First-principles data

Within r²SCAN on HSE06 geometries, a defect pair of magnesium at the boron position and a vacant nitrogen site in h-BN (at the measured lattice, charge +1, spin 1/2, about Cs symmetry, nucleus: B with 3 N at 1.44 to 1.45 Å, 3.78 Å from the atom with the most spin, mean of 2 alike) is found to have a ¹¹B quadrupolar coupling constant CQ of 3.75 MHz and a Voronoi atomic spin population ρ of 0.004 electrons.
Within HSE, a defect pair of boron at the aluminum position and germanium at the aluminum position in AlN (charge 0, spin 1/2, about C1 symmetry, nucleus: B with 4 N at 1.58 to 1.69 Å, part of the defect, 3.14 Å from the atom with the most spin) (remark: this charge is never the stable one) is found to have a ¹¹B quadrupolar coupling constant CQ of -0.44 MHz, a ηQ of 0.88, a Voronoi atomic spin population ρ of 0.022 electrons, a PAW-sphere s spin population of the atom of 0.005 electrons and a spin-up minus spin-down p occupation in the atom's PAW sphere of 0.010 electrons.
Within PBEsol on HSE06 geometries, a defect pair of boron at the silicon position and magnesium at the silicon position in 4H-SiC (P63mc) (4H polytype, charge -1, spin 1, on the quasi-cubic site of Si and the quasi-cubic site of Si, about C1 symmetry, nucleus: B with 4 C at 1.67 to 1.78 Å, part of the defect, 1.67 Å from the atom with the most spin) (remark: the ground state is unsure; the sign means little, as η is near 1) is found to have a ¹¹B quadrupolar coupling constant CQ of -0.52 MHz.